Computed values

formula & symmetry & theory & result \\
\hline
Ag3RbSe2 & C2/m & r²SCAN+rVV10 & density 6.44 g/cm³; energy above competing phases -12 meV/atom; cohesive energy 3.13 eV/atom \\
PbSb2O6-type strontium metaantimonate & - & r2SCAN & density 5.42 g/cm³; energy above competing phases -104 meV/atom; cohesive energy 4.74 eV/atom \\
CaNi2P2 & I4/mmm & r2SCAN & density 5.17 g/cm³; energy above competing phases -48 meV/atom; cohesive energy 4.56 eV/atom; states at Fermi level 0.41 per eV per atom \\
CaHf2S4 & P2/m & PBEsol & density 6.01 g/cm³; states at Fermi level 0.33 per eV per atom \\